C₈H₁₂N₂NiO₄S (space group Pmc2₁, #26) | r²SCAN+rVV10 | average net Bader charge per N atom -1.13 e | average net Bader charge per H atom 0.18 e | average net Bader charge per Ni atom 1.29 e | average net Bader charge per C atom 0.05 e | average net Bader charge per O atom -1.40 e | average net Bader charge per S atom 4.05 e
GaRu₅Hf₄ (space group P4/mmm, #123) | r²SCAN | average net Bader charge per Hf atom 1.59 e | average net Bader charge per Ru atom -1.34 e | average net Bader charge per Ga atom 0.35 e
NbTa₄S₈ (space group P6₃/mmc, #194) | r²SCAN | average net Bader charge per Ta atom 1.66 e | average net Bader charge per Nb atom 1.65 e | average net Bader charge per S atom -1.04 e
GaPdSc₄ (space group Cm, #8) | r²SCAN | average net Bader charge per Sc atom 1.04 e | average net Bader charge per Pd atom -2.34 e | average net Bader charge per Ga atom -1.84 e
Ba3Cu2Au4 (space group C2/m) | r²SCAN | average net Bader charge per Ba atom 1.33 e | average net Bader charge per Cu atom -0.22 e | average net Bader charge per Au atom -0.89 e
Ga₂Co₂La₃ (space group Immm, #71) | r²SCAN | average net Bader charge per La atom 1.24 e | average net Bader charge per Co atom -0.77 e | average net Bader charge per Ga atom -1.09 e
NpInPb₂Br₈ (space group P2/m, #10) | r²SCAN+U | average net Bader charge per Pb atom 1.24 e | average net Bader charge per In atom 0.76 e | average net Bader charge per Np atom 2.00 e | average net Bader charge per Br atom -0.66 e
Cu₂ScCa (space group P4/mmm, #123) | r²SCAN | average net Bader charge per Ca atom 1.28 e | average net Bader charge per Sc atom 1.48 e | average net Bader charge per Cu atom -1.38 e